First-principles data

r²SCAN predicts that La2ScAlO6 (R-3) has a ρ_calc of 6.14 g/cm3, a formation energy ΔEcp relative to the most competing phases of 19 meV per atom and a cohesive energy of 6.96 eV/atom.
r²SCAN+rVV10 predicts that Sr2Ni5O10Br2 (P-1) has a ρ_calc of 4.30 g/cm3, a formation energy ΔEcp relative to the most competing phases of 36 meV per atom and a cohesive energy of 4.63 eV/atom.
r²SCAN+D4 gives (HClO)(Cl2) (P21) a ρ_calc of 1.80 g/cm3 and a formation energy ΔEcp relative to the most competing phases of 119 meV per atom.
In the lab, LaAlO3 (perovskite, R-3c) shows a density of 6.532 g/cm³ (from unit-cell volume). PBE gives lanthanum aluminate (LaAlO3) (I4/mcm) a ρ_calc of 6.37 g/cm3, a formation energy ΔEcp relative to the most competing phases of -21 meV per atom and a cohesive energy of 6.68 eV/atom.
r²SCAN predicts that GdAuSn (Pnma) has a ρ_calc of 11.12 g/cm3, a formation energy ΔEcp relative to the most competing phases of 86 meV per atom, a cohesive energy of 4.39 eV/atom and a D(EF) of 0.39 per eV per atom.
PBE predicts that Mn2OsPdSb2 (P-4m2) has a ρ_calc of 9.29 g/cm3, a formation energy ΔEcp relative to the most competing phases of 188 meV per atom, a cohesive energy of 4.21 eV/atom and a D(EF) of 0.54 per eV per atom.
r²SCAN+rVV10 predicts that Li9Cu2O2F7 (I4/mmm) has a ρ_calc of 3.37 g/cm3 and a cohesive energy of 4.20 eV/atom.
r²SCAN predicts that ScTiSi2 (Pbcm) has a ρ_calc of 3.78 g/cm3, a formation energy ΔEcp relative to the most competing phases of 28 meV per atom, a cohesive energy of 5.32 eV/atom and a D(EF) of 0.42 per eV per atom.